| compound | space group | system | method | remark | ΔE_sub [eV] |
|---|---|---|---|---|---|
| Cu3SiY2 | Pmm2 | In_Si, on 1 of 4 sublattice sites | PET-MAD-S 1.6 (machine-learned potential) | - | 0.84 |
| Al2O3 (aluminum(III) oxide) | Pbcn | P_Al, on 1 of 16 sublattice sites | SevenNet-l3i5 (machine-learned potential) | - | 6.07 |
| cubic titanium(IV) carbide | - | As_Ti, on 1 of 16 sublattice sites | rev-vdW-DF2 | doubtful: it includes the strain energy of another functional's geometry | 7.12 |
| GaKSb4 | Pnma | Si_Ga, on 1 of 8 sublattice sites | SevenNet-l3i5 (machine-learned potential) | - | 0.64 |
| BaBi3Ti | P63/mmc | Ca_Ba, on 1 of 6 sublattice sites | BLYP | doubtful: it includes the strain energy of another functional's geometry | 1.20 |
| BiTi2 | I4/mmm | Pb_Bi, on 1 of 10 sublattice sites | DFT (LDA) | doubtful: it includes the strain energy of another functional's geometry | 0.41 |
| PdPt7 | Fm-3m | Ag_Pt (next to 12 Pt), on 1 of 28 sublattice sites | DFT (r2SCAN) | - | 0.29 |
| monoclinic digallium trisulfide | Cc | Cd_Ga (site 2 of 2), on 1 of 12 sublattice sites | DFT (PBEsol) | - | 1.32 |
| SnTi3 | Pm-3m | La_Ti, on 1 of 24 sublattice sites | DFT (r2SCAN) | - | 1.21 |
| AgAuIn4 | P4/mmm | Li_Ag, on 1 of 4 sublattice sites | DFT (r2SCAN) | - | -0.14 |
| AuCuTeSe3 | P21/m | Sb substituting for Te, 1 in 4 | DFT (r2SCAN) | - | 0.65 |
| Cr4GaNiS8 | I-4m2 | As_S (next to 3 Cr and 1 Ni), on 1 of 16 sublattice sites | DFT (PBEsol) | - | 1.23 |
| Al2TiV | P4/mmm | Sc_Ti, on 1 of 9 sublattice sites | DFT (PBEsol) | - | 0.30 |
| Ba3CrN3 | P63/m | C_N, on 1 of 12 sublattice sites | PET-OMat-S (machine-learned potential) | - | 2.44 |
| N2TaY | Pnma | La_Y, on 1 of 8 sublattice sites | DFT (PBEsol) | - | 1.02 |
| YSc4Hf | Amm2 | Ta substituting for Y, 1 in 6 | r2SCAN+SOC | doubtful: it includes the strain energy of another functional's geometry | 0.61 |
| CuAl2-type AgIn2 | - | Sr_In, on 1 of 16 sublattice sites | MS-PBEl | doubtful: it includes the strain energy of another functional's geometry | -1.17 |
| BaCuSn | P-6m2 | Ni_Cu, on 1 of 8 sublattice sites | DFT (LDA) | doubtful: it includes the strain energy of another functional's geometry | 0.17 |
| ADP (H6NO4P) | I-42d | Ge_P, on 1 of 4 sublattice sites | DFT (r2SCAN) | doubtful: the cell's symmetry or starting geometry may have kept it from a lower structure | 4.87 |
| MgTi2O5 (magnesium dititanate) | C2/c | Sc_Ti, on 1 of 12 sublattice sites | DFT (r2SCAN) | - | 1.70 |
| RuCu3O6 | R-3 | Mn substituting for Ru (site 1 of 2), 1 in 4 | DFT (r2SCAN) | - | -2.02 |
| GeSc4Te4 | C2/m | Sb_Te (4-fold site), on 1 of 24 sublattice sites | SG4 | doubtful: it includes the strain energy of another functional's geometry | 1.55 |
| MgZn2-type BaMg2 | - | Ca_Ba, on 1 of 12 sublattice sites | mBEEF | doubtful: it includes the strain energy of another functional's geometry | 0.08 |
| AsIn4NP2 | P1 | Ru_In (site 3 of 4), on 1 of 16 sublattice sites | hybrid DFT (HSE06) | doubtful: it includes the strain energy of another functional's geometry | 1.98 |
| Be12Fe | I4/mmm | Pt_Fe, on 1 of 4 sublattice sites | hybrid DFT (HSE06) | - | -2.69 |
| ordered In0.375Ga0.625Se0.625S0.375 | P3m1 | As_Se (site 5 of 5), on 1 of 15 sublattice sites | BEEF-vdW | doubtful: it includes the strain energy of another functional's geometry | 1.85 |
| WC-type tungsten mononitride | - | Al_W, on 1 of 18 sublattice sites | DFT (PBEsol) | - | -1.65 |
| AlAs5Ga5Sb | Cm | P_Sb, on 1 of 4 sublattice sites | hybrid DFT (HSE06) | doubtful: it includes the strain energy of another functional's geometry | -0.69 |
| CdCu2S3SeSi | Cm | Cl_S (site 1 of 2), on 1 of 12 sublattice sites | DFT (PBEsol) | doubtful | 1.44 |
| YAu8Al2 | C2/m | La substituting for Y, 1 in 4 | DFT (PBEsol) | - | 0.25 |
| AlCu7 | Fm-3m | Ga_Al, on 1 of 4 sublattice sites | r2SCAN+SOC | - | 0.30 |
| Ta3MoAs4P4 | Cm | Pb substituting for Ta (next to 5 As, 3 P and 3 Ta), 1 in 9 | hybrid DFT (HSE06) | - | 5.35 |